DFT results

InS₆Sc₃ [No. 141], temperature: 600, bands: hse06, carriers: electrons, doping: 19
functional: r²SCAN's bands fitted to HSE06's (with spin-orbit coupling)
band-gap energy of the bands employed, from HSE06 with spin-orbit coupling (SOC): 1.83 eV